Ga$_{2}$O$_{3}$ with an amorphous structure, O atom (neighbours Ga at 1.84 Å (which has 4 O), Ga at 1.89 Å (5 O), Ga at 2.13 Å (5 O); 2.47 Å from the defect) at an O vacancy holding one H (charge -1; as H on metal; the missing O was bonded to 3 Ga; nearest metals Ga at 1.3 Å, Ga at 1.6 Å, Ga at 2.6 Å, Ga at 3.5 Å and Ga at 3.5 Å) by HSE06 on r2SCAN geometries (remark: such values missed their lab check; a learned potential made the glass; metals trap two of the electrons, and in HSE06 such forms are almost never as stable as charge +1) -> quadrupole coupling C_Q of ¹⁷O -3.10 MHz, field-gradient asymmetry η 0.85
gas-phase dissociation Ru(CO)4(thf)⁻ (in loosely held pieces) → Ru(CO)3(thf)⁻ + CO, thf: tetrahydrofuran by ωB97M-V//ωB97X-D3(BJ) (remark: not checked against measurements) -> dissociation energy at 0 K 1.75 eV
adsorbed (CH$_{3}$)$_{3}$CNH$_{2}$ on Mo(110) by detailed balance with unit sticking on rev-vdW-DF2 (remark: this method missed its lab check on binding energies) -> log10 of the desorption rate constant in s⁻¹ (200 °C) 3.3, log10 of the desorption rate constant in s⁻¹ (300 °C) 5.6, log10 of the desorption rate constant in s⁻¹ (400 °C) 7.2
clean Cu(111), tricarbonyl(trimethylenemethane)ruthenium adsorbed on a full inhibitor layer of pyridine (bound by pyridine → C5H4N* + ½ H2; 4.7 per nm²), A = 1.48 nm² per cell by r2SCAN+rVV10 (remark: not checked against measurements) -> molecular adsorption energy (negative if bound) -0.50 eV
Mo(CO)6 adsorbed on hydroxylated hexagonal La2O3(0001), with 10.0 OH per nm², coverage 0.83 per nm², intact by r2SCAN+rVV10 (remark: one of several forms of this termination; the surface is metastable, as it has a lower form; a bond of the surface opens) -> shortest bond from adsorbate O to surface La 2.50 Å, shortest bond from adsorbate C to surface La 3.03 Å, shortest bond from adsorbate C to surface O 1.30 Å, shortest hydrogen bond (O-H···O, from the surface's H to the acceptor) 2.16 Å, largest change in Mo-C bond length on adsorption 0.190 Å, largest change in C-O bond length on adsorption 0.146 Å
Hf$_{0.5}$Zr$_{0.5}$O$_{2}$ in the monoclinic P21/c phase with cation-site fractions of 12.5% Al and 6.25% Ce and a compensating O-site vacancy fraction of 3.12%, zero pressure, one Hf$_{13}$Zr$_{13}$Al$_{4}$Ce$_{2}$O$_{62}$ SQS by r2SCAN+rVV10 -> monoclinic angle 98.9 degrees, volume per cation site 34.30 Å³
gas-phase protolysis Ir(acac)(cod) + HCl → Ir(cod)Cl + Hacac, Hacac: acetylacetone (enol), acac: acetylacetonate, cod: 1,5-cyclooctadiene by ωB97X-D3(BJ) -> reaction entropy at 298 K and 1 bar 59.4 J/(mol K), zero-point contribution to the reaction enthalpy 9.7 kJ/mol
the gas-phase dissociative ionization e⁻ + Ni(EtCp)2 → Ni(EtCp) + EtCp⁺ + 2 e⁻ by B2GP-PLYP-D3(BJ)//ωB97X-D3(BJ) (remark: not checked against measurements; a ground state's spin is unsure) -> thermochemical threshold energy at 0 K 10.89 eV
wz-AlN with Y on 8.33% of all cation sites, added plane by plane to adjacent (0001) layers, relaxed lattice, Al$_{44}$Y$_{4}$N$_{48}$ simulation cell by PBEsol -> static permittivity perpendicular to c (at fixed strain) 9.11, static permittivity along c (at fixed strain) 10.47
fluorine atom bound to the bare palladium(111) surface, 0.95 adsorbates per nm² by vdW-DF2 -> shortest bond from adsorbate F to surface Pd 2.30 Å
the gas-phase reaction HfCl3(acac) → HfCl2(acac) + Cl, acac: acetylacetonato by a collision-limit estimate on r2SCAN-D4//PBE0-D3(BJ) (remark: not checked against measurements) -> log10 of an upper bound on the high-pressure rate constant in s⁻¹ (200 °C) -29.1, log10 of an upper bound on the high-pressure rate constant in s⁻¹ (300 °C) -21.1, log10 of an upper bound on the high-pressure rate constant in s⁻¹ (400 °C) -15.5
gaseous CoO(OH)2, name: dihydroxooxocobalt by binary-encounter-Bethe (BEB) theory on Hartree-Fock orbitals with an ωB97M-V threshold (remark: not checked against measurements; its ionization threshold is unsure; Hartree-Fock's electronic state may differ from DFT's) -> electron-impact ionization rate coefficient (Maxwellian electrons, kT = 2 eV) 4.7e-17 m³/s, electron-impact ionization rate coefficient (Maxwellian electrons, kT = 3 eV) 5.7e-16 m³/s, electron-impact ionization rate coefficient (Maxwellian electrons, kT = 5 eV) 5.1e-15 m³/s, electron-impact ionization rate coefficient (Maxwellian electrons, kT = 10 eV) 3.5e-14 m³/s
wurtzite GaN (space group P63mc), interstitial Ru, charge +2, atom: Ga with 4 N at 1.82 to 2.09 Å and 1 Ru at 2.30 Å, 2.3 Å from the defect by PBEsol ΔSCF on r2SCAN geometries (remark: such values missed their lab check, which had only other elements) -> core-level Ga 2p binding-energy shift (relative to the perfect crystal) 1.26 eV
cobalt disilicide (space group Fm$\bar{3}$m), CaF2-type, uniaxial tensile stress along [111] superimposed on a fixed hydrostatic pressure of 8 GPa, other stresses relaxed, stress and strain measured from the pressurized state by r²SCAN (remark: the structure may change to another form before the highest stress; past the first instability in r2SCAN) -> lowest phonon frequency (over a small supercell's wavevectors without the translations, negative if imaginary, at 25% tensile strain) -1.72 THz, lowest phonon frequency (over a small supercell's wavevectors without the translations, negative if imaginary, at 30% tensile strain) -3.42 THz
AlN(0001), with NH2 on three in four of the top Al atoms and NH3 on the rest, reaction N-H* + Ru(EtCp)(NC4H4) → N-Ru(EtCp)* + pyrrole (Ru(EtCp)(NC4H4) = (ethylcyclopentadienyl)(pyrrolyl)ruthenium), 1.00 nm² cell by HSE06-D3(BJ)//r2SCAN+rVV10 (remark: not checked against measurements; other bonds change too; the polar slab has an unscreened field) -> reaction energy (from the separated reactants to the adsorbed products) 0.84 eV, reaction energy (from the separated reactants to the separated products) 1.41 eV, desorption energy of the gaseous product 0.57 eV
GeFBr → GeBr + F (gas phase) by r2SCAN-D4//ωB97X-D3(BJ) (remark: not checked against measurements) -> bond dissociation energy at 0 K 5.38 eV